Computed values

Q: What does a collision-limit estimate on r²SCAN-D4//PBE0-D3(BJ) give for the gas-phase reaction [BeI2]2 → 2 BeI2 (remark: not checked against measurements)?
A: The log10 of an upper bound on the high-pressure rate constant in s⁻¹ (200 °C) is 7.4, the log10 of an upper bound on the high-pressure rate constant in s⁻¹ (300 °C) is 9.2 and the log10 of an upper bound on the high-pressure rate constant in s⁻¹ (400 °C) is 10.5.

Task: estimate the a collision-limit estimate on ωB97M-V//PBE0-D3(BJ) result for the gas-phase reaction TiI → Ti + I (remark: not checked against measurements; a ground state's spin is unsure).
Answer: log10 of an upper bound on the high-pressure rate constant in s⁻¹ (200 °C) -15.7, log10 of an upper bound on the high-pressure rate constant in s⁻¹ (300 °C) -10.4 and log10 of an upper bound on the high-pressure rate constant in s⁻¹ (400 °C) -6.7

Q: What does a collision-limit estimate on CCSD(T)//PBE0-D3(BJ) give for the gas-phase reaction ZnMe(OEt) → ZnMe + OEt (remark: not checked against measurements)?
A: The log10 of an upper bound on the high-pressure rate constant in s⁻¹ (200 °C) is -24.3, the log10 of an upper bound on the high-pressure rate constant in s⁻¹ (300 °C) is -16.8 and the log10 of an upper bound on the high-pressure rate constant in s⁻¹ (400 °C) is -11.6.

Task: estimate the a collision-limit estimate on CCSD(T)//PBE0-D3(BJ) result for the gas-phase reaction Mg(acac)2(PMe3) → Mg(acac)2 + PMe3 (acac: acetylacetonato) (remark: not checked against measurements; at the collision or kT/h limit).
Answer: log10 of an upper bound on the high-pressure rate constant in s⁻¹ (200 °C) 13.0

Task: estimate the a collision-limit estimate on CCSD(T)//PBE0-D3(BJ) result for the gas-phase reaction ZnMe(NEtMe) → Zn(NEtMe) + Me (remark: not checked against measurements).
Answer: log10 of an upper bound on the high-pressure rate constant in s⁻¹ (200 °C) -18.1, log10 of an upper bound on the high-pressure rate constant in s⁻¹ (300 °C) -11.7 and log10 of an upper bound on the high-pressure rate constant in s⁻¹ (400 °C) -7.3

Task: estimate the a collision-limit estimate on r²SCAN-D4//PBE0-D3(BJ) result for the gas-phase reaction InCl2(OtBu) → InCl(OtBu) + Cl (remark: not checked against measurements).
Answer: log10 of an upper bound on the high-pressure rate constant in s⁻¹ (200 °C) -22.1, log10 of an upper bound on the high-pressure rate constant in s⁻¹ (300 °C) -15.3 and log10 of an upper bound on the high-pressure rate constant in s⁻¹ (400 °C) -10.5

Q: What does a collision-limit estimate on r²SCAN-D4//PBE0-D3(BJ) give for the gas-phase reaction CdI2 → CdI + I (remark: not checked against measurements)?
A: The log10 of an upper bound on the high-pressure rate constant in s⁻¹ (200 °C) is -13.1, the log10 of an upper bound on the high-pressure rate constant in s⁻¹ (300 °C) is -7.8 and the log10 of an upper bound on the high-pressure rate constant in s⁻¹ (400 °C) is -4.1.

Task: estimate the a collision-limit estimate on r²SCAN-D4//PBE0-D3(BJ) result for the gas-phase reaction HfCl3(NH2) → HfCl2(NH2) + Cl (remark: not checked against measurements).
Answer: log10 of an upper bound on the high-pressure rate constant in s⁻¹ (200 °C) -39.6, log10 of an upper bound on the high-pressure rate constant in s⁻¹ (300 °C) -29.8 and log10 of an upper bound on the high-pressure rate constant in s⁻¹ (400 °C) -23.0

Q: What does a collision-limit estimate on ωB97M-V//PBE0-D3(BJ) give for the gas-phase reaction Ta(CF3)F4 → Ta(CF3)F3 + F (remark: not checked against measurements)?
A: The log10 of an upper bound on the high-pressure rate constant in s⁻¹ (200 °C) is -45.1, the log10 of an upper bound on the high-pressure rate constant in s⁻¹ (300 °C) is -34.2 and the log10 of an upper bound on the high-pressure rate constant in s⁻¹ (400 °C) is -26.5.

Q: What does a collision-limit estimate on ωB97M(2)//PBE0-D3(BJ) give for the gas-phase reaction VCl3(OtBu) → VCl3 + OtBu (remark: not checked against measurements)?
A: The log10 of an upper bound on the high-pressure rate constant in s⁻¹ (200 °C) is -20.7, the log10 of an upper bound on the high-pressure rate constant in s⁻¹ (300 °C) is -13.7 and the log10 of an upper bound on the high-pressure rate constant in s⁻¹ (400 °C) is -8.8.

Task: estimate the a collision-limit estimate on ωB97M-V//PBE0-D3(BJ) result for the gas-phase reaction GeHEt3 → GeEt3 + H (remark: not checked against measurements).
Answer: log10 of an upper bound on the high-pressure rate constant in s⁻¹ (200 °C) -22.4, log10 of an upper bound on the high-pressure rate constant in s⁻¹ (300 °C) -15.5 and log10 of an upper bound on the high-pressure rate constant in s⁻¹ (400 °C) -10.7

Q: What does a collision-limit estimate on PBE0-D3(BJ) give for the gas-phase reaction BMe2(CF3) → BMe(CF3) + Me (remark: not checked against measurements)?
A: The log10 of an upper bound on the high-pressure rate constant in s⁻¹ (200 °C) is -30.2, the log10 of an upper bound on the high-pressure rate constant in s⁻¹ (300 °C) is -21.7 and the log10 of an upper bound on the high-pressure rate constant in s⁻¹ (400 °C) is -15.7.

Q: What does a collision-limit estimate on ωB97M(2)//PBE0-D3(BJ) give for the gas-phase reaction ZnMe(NSi2H6) → ZnMe + NSi2H6 (NSi2H6: disilylamido) (remark: not checked against measurements)?
A: The log10 of an upper bound on the high-pressure rate constant in s⁻¹ (200 °C) is -26.6, the log10 of an upper bound on the high-pressure rate constant in s⁻¹ (300 °C) is -18.7 and the log10 of an upper bound on the high-pressure rate constant in s⁻¹ (400 °C) is -13.2.

Q: What does a collision-limit estimate on ωB97M(2)//PBE0-D3(BJ) give for the gas-phase reaction MoCp2H2 → MoCpH2 + Cp (remark: not checked against measurements; far from the other functionals; a ground state's spin is unsure)?
A: The log10 of an upper bound on the high-pressure rate constant in s⁻¹ (200 °C) is -36.8, the log10 of an upper bound on the high-pressure rate constant in s⁻¹ (300 °C) is -26.3 and the log10 of an upper bound on the high-pressure rate constant in s⁻¹ (400 °C) is -19.0.

Task: estimate the a collision-limit estimate on CCSD(T)//PBE0-D3(BJ) result for the gas-phase reaction InH3(AsH3) → InH3 + AsH3 (remark: not checked against measurements; at the collision or kT/h limit).
Answer: log10 of an upper bound on the high-pressure rate constant in s⁻¹ (400 °C) 13.1

Q: What does a collision-limit estimate on ωB97M(2)//PBE0-D3(BJ) give for the gas-phase reaction LaCp3(py) → LaCp3 + pyridine (py: pyridine) (remark: not checked against measurements)?
A: The log10 of an upper bound on the high-pressure rate constant in s⁻¹ (200 °C) is 8.9, the log10 of an upper bound on the high-pressure rate constant in s⁻¹ (300 °C) is 10.5 and the log10 of an upper bound on the high-pressure rate constant in s⁻¹ (400 °C) is 11.7.

Q: What does a collision-limit estimate on PBE0-D3(BJ) give for the gas-phase reaction Mn(MeCp)2 → Mn(MeCp) + MeCp (remark: not checked against measurements; a ground state's spin is unsure)?
A: The log10 of an upper bound on the high-pressure rate constant in s⁻¹ (200 °C) is -5.4, the log10 of an upper bound on the high-pressure rate constant in s⁻¹ (300 °C) is -0.6 and the log10 of an upper bound on the high-pressure rate constant in s⁻¹ (400 °C) is 2.8.

Q: What does a collision-limit estimate on PBE0-D3(BJ) give for the gas-phase reaction ZnH2 → ZnH + H (remark: not checked against measurements)?
A: The log10 of an upper bound on the high-pressure rate constant in s⁻¹ (200 °C) is -18.0, the log10 of an upper bound on the high-pressure rate constant in s⁻¹ (300 °C) is -11.9 and the log10 of an upper bound on the high-pressure rate constant in s⁻¹ (400 °C) is -7.6.

Q: What does a collision-limit estimate on ωB97M-V//PBE0-D3(BJ) give for the gas-phase reaction SbH2(NEtMe) → SbH2 + NEtMe (remark: not checked against measurements)?
A: The log10 of an upper bound on the high-pressure rate constant in s⁻¹ (200 °C) is -2.9, the log10 of an upper bound on the high-pressure rate constant in s⁻¹ (300 °C) is 0.8 and the log10 of an upper bound on the high-pressure rate constant in s⁻¹ (400 °C) is 3.5.

Q: What does a collision-limit estimate on PBE0-D3(BJ) give for the gas-phase reaction Ga(iPr-amd) → Ga + iPr-amd (iPr-amd: N,N'-diisopropylacetamidinato) (remark: not checked against measurements)?
A: The log10 of an upper bound on the high-pressure rate constant in s⁻¹ (200 °C) is -22.0, the log10 of an upper bound on the high-pressure rate constant in s⁻¹ (300 °C) is -15.2 and the log10 of an upper bound on the high-pressure rate constant in s⁻¹ (400 °C) is -10.4.

Task: estimate the a collision-limit estimate on CCSD(T)//PBE0-D3(BJ) result for the gas-phase reaction [Ge(OEt)2]2 → 2 Ge(OEt)2 (remark: not checked against measurements).
Answer: log10 of an upper bound on the high-pressure rate constant in s⁻¹ (200 °C) 8.0, log10 of an upper bound on the high-pressure rate constant in s⁻¹ (300 °C) 10.1 and log10 of an upper bound on the high-pressure rate constant in s⁻¹ (400 °C) 11.5

Task: estimate the a collision-limit estimate on ωB97M(2)//PBE0-D3(BJ) result for the gas-phase reaction Cu(NEtMe) → Cu + NEtMe (remark: not checked against measurements).
Answer: log10 of an upper bound on the high-pressure rate constant in s⁻¹ (200 °C) -5.9, log10 of an upper bound on the high-pressure rate constant in s⁻¹ (300 °C) -2.1 and log10 of an upper bound on the high-pressure rate constant in s⁻¹ (400 °C) 0.7

Q: What does a collision-limit estimate on ωB97M(2)//PBE0-D3(BJ) give for the gas-phase reaction P(NMe2)3 → P(NMe2)2 + NMe2 (remark: not checked against measurements)?
A: The log10 of an upper bound on the high-pressure rate constant in s⁻¹ (200 °C) is -11.9, the log10 of an upper bound on the high-pressure rate constant in s⁻¹ (300 °C) is -6.2 and the log10 of an upper bound on the high-pressure rate constant in s⁻¹ (400 °C) is -2.3.

Q: What does a collision-limit estimate on PBE0-D3(BJ) give for the gas-phase reaction IrBr2 → IrBr + Br (remark: not checked against measurements; spin-orbit coupling is treated only roughly)?
A: The log10 of an upper bound on the high-pressure rate constant in s⁻¹ (200 °C) is -21.4, the log10 of an upper bound on the high-pressure rate constant in s⁻¹ (300 °C) is -14.7 and the log10 of an upper bound on the high-pressure rate constant in s⁻¹ (400 °C) is -10.0.

Q: What does a collision-limit estimate on ωB97M-V//PBE0-D3(BJ) give for the gas-phase reaction Ni(allyl)2 → Ni(allyl) + allyl (remark: not checked against measurements; unsure, as CCSD(T) disagrees)?
A: The log10 of an upper bound on the high-pressure rate constant in s⁻¹ (200 °C) is -15.0, the log10 of an upper bound on the high-pressure rate constant in s⁻¹ (300 °C) is -8.8 and the log10 of an upper bound on the high-pressure rate constant in s⁻¹ (400 °C) is -4.5.

Q: What does a collision-limit estimate on PBE0-D3(BJ) give for the gas-phase reaction [InMe2Br]2 → 2 InMe2Br (remark: not checked against measurements)?
A: The log10 of an upper bound on the high-pressure rate constant in s⁻¹ (200 °C) is 5.5, the log10 of an upper bound on the high-pressure rate constant in s⁻¹ (300 °C) is 7.9 and the log10 of an upper bound on the high-pressure rate constant in s⁻¹ (400 °C) is 9.6.

Q: What does a collision-limit estimate on ωB97M-V//PBE0-D3(BJ) give for the gas-phase reaction Ag(acac) → Ag + acac (acac: acetylacetonato) (remark: not checked against measurements)?
A: The log10 of an upper bound on the high-pressure rate constant in s⁻¹ (200 °C) is -9.9, the log10 of an upper bound on the high-pressure rate constant in s⁻¹ (300 °C) is -5.2 and the log10 of an upper bound on the high-pressure rate constant in s⁻¹ (400 °C) is -1.9.

Task: estimate the a collision-limit estimate on CCSD(T)//PBE0-D3(BJ) result for the gas-phase reaction HfPh(NMe2)3 → Hf(NMe2)3 + Ph (remark: not checked against measurements).
Answer: log10 of an upper bound on the high-pressure rate constant in s⁻¹ (200 °C) -23.1, log10 of an upper bound on the high-pressure rate constant in s⁻¹ (300 °C) -15.7 and log10 of an upper bound on the high-pressure rate constant in s⁻¹ (400 °C) -10.5

Task: estimate the a collision-limit estimate on r²SCAN-D4//PBE0-D3(BJ) result for the gas-phase reaction GaMe3(OH2) → GaMe3 + H2O (remark: not checked against measurements).
Answer: log10 of an upper bound on the high-pressure rate constant in s⁻¹ (200 °C) 11.9, log10 of an upper bound on the high-pressure rate constant in s⁻¹ (300 °C) 12.6 and log10 of an upper bound on the high-pressure rate constant in s⁻¹ (400 °C) 13.1

Q: What does a collision-limit estimate on r²SCAN-D4//PBE0-D3(BJ) give for the gas-phase reaction InCl3(NMe3) → InCl3 + NMe3 (remark: not checked against measurements)?
A: The log10 of an upper bound on the high-pressure rate constant in s⁻¹ (200 °C) is 2.4, the log10 of an upper bound on the high-pressure rate constant in s⁻¹ (300 °C) is 5.2 and the log10 of an upper bound on the high-pressure rate constant in s⁻¹ (400 °C) is 7.2.

Q: What does a collision-limit estimate on CCSD(T)//PBE0-D3(BJ) give for the gas-phase reaction Bi(SiMe3)3 → Bi(SiMe3)2 + SiMe3 (remark: not checked against measurements)?
A: The log10 of an upper bound on the high-pressure rate constant in s⁻¹ (200 °C) is -6.1, the log10 of an upper bound on the high-pressure rate constant in s⁻¹ (300 °C) is -1.4 and the log10 of an upper bound on the high-pressure rate constant in s⁻¹ (400 °C) is 1.8.

Q: What does a collision-limit estimate on PBE0-D3(BJ) give for the gas-phase reaction YCp3(PMe3) → YCp3 + PMe3 (remark: not checked against measurements)?
A: The log10 of an upper bound on the high-pressure rate constant in s⁻¹ (200 °C) is 8.6, the log10 of an upper bound on the high-pressure rate constant in s⁻¹ (300 °C) is 10.4 and the log10 of an upper bound on the high-pressure rate constant in s⁻¹ (400 °C) is 11.6.